orthorhombic Mn<sub>2</sub>VC(001) surface in Pnma, orthorhombic / r2SCAN meta-GGA / specific surface energy 2.47 J/m²
rhombohedral Mo<sub>3</sub>NaCs<sub>2</sub>O<sub>9</sub>F<sub>3</sub> in R3, rhombohedral / HSE06 with spin-orbit coupling / HSE06 direct–fundamental gap difference including SOC 0.00 eV / HSE06 band gap reduction due to spin-orbit coupling 0.07 eV
orthorhombic RePb<sub>2</sub>O<sub>4</sub> in Pbam, orthorhombic / r2SCAN meta-GGA / theoretical E<sub>gap</sub> 0.36 eV
hexagonal Gd<sub>2</sub>La<sub>6</sub>O<sub>11</sub> in P6<sub>3</sub>/mmc, hexagonal / r2SCAN meta-GGA / atomic volume 17.4 Å3/atom